DD-PBE0 on HSE06 geometries gives Cr on Zn's site in wurtzite ZnO (P63mc) (charge +1, spin 3/2, about Cs symmetry, nucleus: Zn with 4 O at 1.96 to 2.04 Å, 3.28 Å from the atom with the most spin, mean of 3 alike) (remark: the isotropic part lacks core polarization) an isotropic ⁶⁷Zn hyperfine coupling a of 2.30 MHz and an axial ⁶⁷Zn hyperfine coupling b (A∥ = a + 2b) of 0.19 MHz.